Computed values

compound  symmetry  method  average volume per atom [Å^3/atom]
TaCl3Br  C2/m  HSE06+D3(BJ)  25